crystal, symmetry, functional, result
Hf2GeN (10-10), "P63/mmc, No. 194", r2SCAN meta-GGA, surface energy per unit area 1.48 J/m^2
In2WO6 (010), "P212121, No. 19", r2SCAN meta-GGA, surface energy per unit area 1.17 J/m^2
RhSn2, "I4/mcm, No. 140", r2SCAN meta-GGA, G 55 GPa; elastic modulus 143 GPa
Ga3Al4Sb7, "Imm2, No. 44", r2SCAN meta-GGA, K0 55 GPa